Calculated properties

| formula | symmetry | system | method | remark | result |
|---|---|---|---|---|---|
| Cu2CdGeTeSe3 | Cm | - | r²SCAN+rVV10 | - | rms displacement at 298 K (Ge, a) 0.099 Å; rms displacement at 298 K (Ge, b) 0.101 Å; rms displacement at 298 K (Ge, c) 0.097 Å; rms displacement at 298 K (Te, a) 0.105 Å; rms displacement at 298 K (Te, b) 0.113 Å; rms displacement at 298 K (Te, c) 0.114 Å |
| WRuRhPt | No. 47 | - | r²SCAN | - | field gradient's asymmetry (Rh) 0.20; field gradient Vzz (Pt) 3.98 ×10²¹ V/m²; field gradient's asymmetry (Pt) 0.46 |
| GaAl₂As₃ | No. 9 | - | r²SCAN | - | rms displacement at 298 K (As, a) 0.083 Å; rms displacement at 298 K (As, b) 0.083 Å; rms displacement at 298 K (As, c) 0.083 Å |
| double perovskite Ba₂YSbO₆ | - | Y_Ba center, under the most favorable growth conditions for the defect | r²SCAN with HSE06 band edges | further charges may be stable | formation energy with Fermi level in mid gap 1.86 eV |